{"formula": "Aurivillius-phase SrBi2Ta2O9", "sg": "Cmc21", "case": "Zn on Bi's site", "xc": "HSE06", "remark": "this charge state isn't settled", "nearest-neighbour Zn–O distance, charge state +3 [Å]": 1.91, "Δr(Zn) from the lattice site, q = +3 [Å]": 1.43}
{"formula": "MgAl2O4 spinel", "sg": "Fd-3m", "case": "Zn on Mg's site", "xc": "r²SCAN", "remark": "this charge state isn't settled", "nearest-neighbour Zn–O distance, charge state +1 [Å]": 1.91, "Δr(Zn) from the lattice site, q = +1 [Å]": 0.04}